Task: estimate the PBEsol0 result for C4Cd2GaInSc2 (I-42m) (remark: doubtful: it includes the strain energy of another functional's geometry).
Answer: energy of mixing from ScCdInC2 and ScCdGaC2 in the P-4m2 structure -4.881 meV/atom